Computed values

- InAl$_{5}$AsSb$_{5}$ (No. 156), +3% (11$\bar{2}$0) biaxial strain, out-of-plane dimension fixed: PET-MAD-S 1.6 (machine-learned potential) (remark: without LO-TO splitting) ω$_{max}$(Γ) 332 1/cm
- K$_{3}$AgC$_{4}$N$_{4}$ (No. 161): M06-SX computed E$_{gap}$ 6.20 eV